Q: What does PBEsol on HSE06 geometries give for the vacancy-vacancy pair (V_O–V_O) in hexagonal lanthanum(III) oxide (space group No. 164) (charge +1, spin 1/2, on the O site with 6 La at a mean 2.73 Å and the O site with 4 La at a mean 2.39 Å, about Cs symmetry, nucleus: La with 6 O at 2.32 to 2.76 Å, 6.82 Å from the atom with the most spin, mean of 2 alike)?
A: The spin density integrated over the atom's Voronoi cell is 0.067 electrons.